4H-SiC(0001), with one H on each top Si atom, etch step (*C)3Si• + CF4(g) → (*C)3SiF + CF3(g) (the dangling bond taking F from CF4), 0.98 nm² cell; transition-state theory on r²SCAN+rVV10 (remark: this method missed its lab check on barriers; on the hexagonally stacked one of this polytype's two terraces; semilocal DFT tends to lower or remove radicals' barriers); log₁₀ of the barrier-crossing rate (s⁻¹ per free site) from the gas phase at 25 °C and 1 Torr -13.0; log₁₀ of the barrier-crossing rate (s⁻¹ per free site) from the gas phase at 250 °C and 1 Torr -6.0; log₁₀ of the barrier-crossing rate (s⁻¹ per free site) from the gas phase at 600 °C and 1 Torr -2.0; log10(k/s⁻¹) for barrier crossing from the adsorbed state at 25 °C -5.0
amorphous 1:3:6 indium-gallium-zinc oxide, O atom (bonded to 1 Ga and 2 Zn; 2.46 Å from the defect) at interstitial H (charge -1; as H on metal; nearest metals Zn at 1.6 Å, Zn at 1.8 Å, Ga at 2.5 Å, Zn at 3.1 Å and In at 3.2 Å); r2SCAN meta-GGA (remark: such values missed their lab check; a learned potential made the glass; usually not the lowest form at this charge); ¹⁷O quadrupolar coupling constant C_Q -3.74 MHz; asymmetry parameter η of the electric field gradient tensor 0.33
bare β-Si3N4(0001), reaction H2O → OH* + H* (dissociative adsorption), simulation cell of area 1.50 nm²; rev-vdW-DF2//r²SCAN+rVV10 (remark: not checked against measurements); reaction energy referenced to the separated reactants, for the most favorable site found -3.85 eV
(101)-oriented α-cristobalite SiO2 with a single-silanol surface concentration of 4.9 × 10¹⁴ cm⁻², C atom (in a molecule with no bond to the surface; bonded to 3 H and N; one of 3 alike) of intact adsorbed AlH3(NMe3), adsorbed at an areal density of 0.61/nm²; r²SCAN on r²SCAN+rVV10 geometries; ground-state Bader charge of C 0.28 e; net Bader charge of the core-ionized carbon atom, core-hole charge included -0.80 e; Bader electrons gained by the adsorbate upon core-hole creation (overestimates the charge transfer) 0.06; peak-to-peak variation of the initial-state carbon 1s shift among like atoms 0.36 eV
clean Cu(111), N atom (bonded to 2 C and Ti; N-C 1.45 Å, N-Ti 1.94 Å) of intact adsorbed Ti(NMe2)4, adsorbed at an areal density of 0.67/nm²; r²SCAN on r²SCAN+rVV10 geometries; ground-state Bader charge of N -1.23 e
Pb2ZrTiO6 in R3m, Pd on Pb's site, on the 3a site with 9 O neighbours at a mean 2.77 Å; HSE06 hybrid DFT (remark: a lower state may be missing; less sure for a partly filled d or f shell; the host's gap is unsure); charge-state transition level (−/0) referenced to the VBM 2.39 eV; charge-state transition level (−/0) under the CBM 1.53 eV; charge-state transition level (2−/−) referenced to the VBM 2.85 eV; charge-state transition level (2−/−) under the CBM 1.07 eV
wurtzite GaN, Zn_Ga-Zn_Ga associate, charge 0, spin 1, about Cs symmetry, nucleus: Ga with 4 N at 1.92 to 1.96 Å, 3.83 Å from the atom with the most spin; r²SCAN on HSE06 geometries (remark: probably depends on the cell's size; the isotropic part lacks core polarization; in a test radical the isotropic part was over 25% off the all-electron value); A_iso(⁶⁹Ga) -32.7 MHz; axial hyperfine coupling constant b of ⁶⁹Ga (with A∥ = a + 2b) 0.55 MHz
O vacancy plus F close to the interface between orthorhombic-phase HfO2(100) and amorphous SiO2, located 0.3 Å inside the orthorhombic HfO2 layer from interface 1; HISS (remark: one site in one model; includes a wider rearrangement of the stack; not checked against measurements); E_b(F) at constant q = +1 (vs. free F atom, E_b > 0 means bound) 7.20 eV